Calculated properties

| Formula | System | Functional | Remark | Segregation energy from layer 9 to layer 6, negative if favorable [eV] |
|---|---|---|---|---|
| clean strained-Si (001) surface (2×1, −1.5% in-plane strain) | neutral Sn atom on Si's site, 2.29 nm² cell | rev-vdW-DF2//r2SCAN+rVV10 | r2SCAN+rVV10 missed its lab check | -0.02 |